DFT results

amorphous InGaZnO4, O atom (bonded to 3 In and 1 Zn; 2.78 Å from the defect) at an O vacancy holding one H (charge -1; as H on metal; the missing O was bonded to 3 In and 1 Ga; nearest metals Ga at 1.5 Å, Zn at 1.9 Å, Ga at 2.2 Å, Zn at 3.2 Å and Ga at 3.3 Å) by DFT (r2SCAN) (remark: not checked against measurements; a learned potential made the glass; metals trap two of the electrons, and in HSE06 such forms are almost never as stable as charge +1; without the cell's charged background, about 0.2 eV higher per unit of positive charge; with the core hole its sign may differ) → initial-state O 1s binding energy relative to the average for oxygen in the defect-free film 0.38 eV, initial-state chemical shift of the O 1s XPS binding energy from the same atom's defect-free value 0.26 eV
orthorhombic dinickel germanide, r2SCAN structure, axes b < a < c by hybrid DFT (HSE06) → ballistic conductance per unit area across the (111) plane 0.616 ×10¹⁵ S/m²
Ir(CO)₂* → Ir(CO)* + CO* step on the Si-terminated IrSi(011) surface, indexed with b < a < c by harmonic transition-state theory on RPBE//rev-vdW-DF2 (remark: the barrier may be too low, as DFT didn't follow the whole path) → base-10 logarithm of the forward reaction rate constant in s⁻¹ at 200 °C -0.5, base-10 logarithm of the forward reaction rate constant in s⁻¹ at 300 °C 1.7, base-10 logarithm of the forward reaction rate constant in s⁻¹ at 400 °C 3.2, log10 of the site-normalized backward rate constant in s⁻¹ at unit coverages, 300 °C 6.8
free-standing (011) slab of polar orthorhombic (Pca21) Hf₀.₅Zr₀.₅O₂ with 8 cation layers, polar axis c, Hf and Zr in alternate planes, with 1 × (F⁻ added on the positive face and O replaced by F on the negative face) per 37 Å² cell by r²SCAN+rVV10 (remark: not checked against measurements) → mean QTAIM charge of the cations in cation plane 1 from the surface at the positive end of the polarization 2.63 e, mean QTAIM charge of the cations in cation plane 2 from the surface at the positive end of the polarization 2.65 e, mean QTAIM charge of the cations in cation plane 3 from the surface at the positive end of the polarization 2.67 e, mean QTAIM charge of the cations in cation plane 4 from the surface at the positive end of the polarization 2.67 e, mean QTAIM charge of the cations in cation plane 5 from the surface at the positive end of the polarization 2.67 e, mean QTAIM charge of the cations in cation plane 6 from the surface at the positive end of the polarization 2.67 e
surface reaction CHOH(ads) → COH(ads) + H(ads) on ScSi(010) with mixed Sc/Si termination (c < a < b) by rev-vdW-DF2 (remark: not checked against measurements; the program warned about an electronic state) → reaction energy with each species adsorbed separately 0.10 eV
gas-phase reaction P(NMe2)3 + H2O → P(NMe2)2(OH) + HNMe2 by PBE0-D3(BJ) (remark: not checked against measurements) → ΔH_rxn at 298 K -14.5 kJ mol⁻¹, reaction entropy at 298 K and 1 bar 30 J/(mol K)
gas-phase dissociative ionization e⁻ + ZrCl(NMe2) → ZrCl + NMe2⁺ + 2 e⁻ by PBE0-D3(BJ)//ωB97X-D3(BJ) (remark: not checked against measurements; a ground state's spin is unsure; the ion is taken intact, though it has a lower isomer) → minimum energy thermochemically required for the reaction at 0 K 12.59 eV
bare molybdenum(110), trimethylindium adsorbed on a full inhibitor layer of butanethiol (bound by BuSH → C4H9S* + ½ H2; 5.9 per nm²), less one molecule per cell,, 1.54 nm² cell by rev-vdW-DF2//r²SCAN+rVV10 (remark: not checked against measurements) → molecular adsorption energy (negative if bound) -0.38 eV